DFT results

## Ga2Mn3 [I4/mmm, no. 139], (107)-oriented surface
r2SCAN meta-GGA results
surface energy γ: 1.4 J m⁻²

## CuGaNiSc [F-43m, no. 216], (111)-oriented surface, ISPIN = 1
r2SCAN meta-GGA results
surface energy γ: 1.6 J m⁻²

## NiPt [I41/amd], (112) surface
r2SCAN meta-GGA results
surface energy γ: 1.7 J m⁻²

## Mn2C [Pnnm], (011) surface
r2SCAN meta-GGA results
surface energy γ: 1.9 J m⁻²

## BaC3P3O9NH10 [P-1], (11-1) surface
r2SCAN meta-GGA results
surface energy γ: 0.3 J m⁻²

## AlNO4 [P63/m, no. 176], (12-30)-oriented surface
r2SCAN meta-GGA results
surface energy γ: 0.4 J m⁻²

## As4Cl2Hg3O12 [R-3, no. 148], (0001)-oriented surface
r2SCAN+rVV10 results
surface energy γ: 0.1 J m⁻²

## Co3HfMnSc [R3m, no. 160], (01-15)-oriented surface
r2SCAN+rVV10 results
surface energy γ: 2.4 J m⁻²

## Mn3Pd [P-4m2], (311) surface
r2SCAN meta-GGA results
surface energy γ: 1.8 J m⁻²

## C2CuF12Fe2GeO4 [C2/c, no. 15], (11-1)-oriented surface
r2SCAN+U+rVV10 results
remark: may be polar
surface energy γ: 0.6 J m⁻²

## LiN4Ta3 [Pnnm, no. 58], (010)-oriented surface
r2SCAN meta-GGA results
surface energy γ: 2.4 J m⁻²

## OZr3 [P6222, no. 180], (10-13)-oriented surface
r2SCAN meta-GGA results
surface energy γ: 1.8 J m⁻²

## BaMnO3 [P-6m2, no. 187], (11-20)-oriented surface
r2SCAN meta-GGA results
surface energy γ: 1.1 J m⁻²

## CO3Sr [P62, no. 171], (11-21)-oriented surface
r2SCAN meta-GGA results
remark: perhaps lowered by a distortion
surface energy γ: 0.2 J m⁻²

## Mn3SiTiZr [P63mc, no. 186], (10-12)-oriented surface
r2SCAN meta-GGA results
surface energy γ: 2.1 J m⁻²

## F6InLu [Fm-3m, no. 225], (210)-oriented surface
r2SCAN meta-GGA results
surface energy γ: 0.8 J m⁻²

## CuMnNaSe2 [P3m1, no. 156], (01-11)-oriented surface
r2SCAN meta-GGA results
surface energy γ: 0.3 J m⁻²

## BC2LiO6 [I-42d, no. 122], (102)-oriented surface
r2SCAN meta-GGA results
remark: perhaps lowered by a distortion
surface energy γ: 0.1 J m⁻²

## Fe2IrPd [R-3m, no. 166], (10-14)-oriented surface
r2SCAN meta-GGA results
surface energy γ: 1.9 J m⁻²

## B5N3O3 [Cc, no. 9], (13-1)-oriented surface
r2SCAN meta-GGA results
remark: may be polar
surface energy γ: 1.4 J m⁻²

## Ta6Ni7Sn7 [R3], (3-2-12) surface, no spin
r2SCAN meta-GGA results
surface energy γ: 2.0 J m⁻²

## Be8C3MgN2 [P-3m1, no. 164], (10-13)-oriented surface
r2SCAN meta-GGA results
remark: may be polar
surface energy γ: 1.7 J m⁻²

## Ga2O3 [Cc, no. 9], (010)-oriented surface
r2SCAN meta-GGA results
surface energy γ: 1.2 J m⁻²

## AuCs [P63/mmc, no. 194], (0001)-oriented surface
r2SCAN meta-GGA results
surface energy γ: 0.1 J m⁻²